First-principles data

According to r2SCAN, wurtzite GaN with Gd on 33.3% of the cation sites ((0001) film at 0% biaxial strain, one quasi-random Ga32Gd16N48 cell, uniform polarization reversal through the layered hexagonal structure) has a spontaneous polarization Ps (half the switched charge along c) of 107.3 μC/cm².
At the PBEsol level, boron- and gadolinium-codoped wurtzite AlN, with 8.33% and 8.33% of cation sites occupied, respectively (zero pressure, single Al40B4Gd4N48 SQS realization, uniform (no nucleation or domain walls) switching through the layered hexagonal structure) shows a spontaneous polarization Ps (half the switched charge along c) of 130.0 μC/cm².
At the PBEsol level, Ga-doped wurtzite ZnO with Ga on 4.17% of cation sites and charge-compensating vacancies on 2.08% of cation sites (zero pressure, single Zn45Ga2O48 SQS realization, uniform (no nucleation or domain walls) switching through the layered hexagonal structure) shows a spontaneous polarization Ps (half the switched charge along c) of 85.1 μC/cm².
According to r2SCAN, wurtzite AlN with O on 6.25% of the anion sites and compensating vacancies on 2.08% of the cation sites ((0001) film at 0% biaxial strain, Al47N45O3 cell, uniform polarization reversal through the layered hexagonal structure) has a spontaneous polarization Ps (half the switched charge along c) of 130.5 μC/cm².
According to r2SCAN, wurtzite AlN doped with 8.33% Y on the cation sites ((0001) film with εxx = εyy = -1% in the film plane, one Al44Y4N48 SQS supercell, all dipoles reversed together via the layered hexagonal structure) has a spontaneous polarization Ps (half the switched charge along c) of 131.7 μC/cm².
At the LDA level, boron- and gadolinium-codoped wurtzite AlN, with 12.5% and 12.5% of cation sites occupied, respectively (zero pressure, single Al36B6Gd6N48 SQS realization, uniform (no nucleation or domain walls) switching through the layered hexagonal structure) shows a spontaneous polarization Ps (half the switched charge along c) of 131.8 μC/cm².